{"compound": "BaCu2S2", "space_group": "I4/mmm", "method": "r2SCAN meta-GGA", "magnitude of negative relative to positive mode contributions to the thermal expansion coefficient at 300 K (r2SCAN) [%]": 0.0}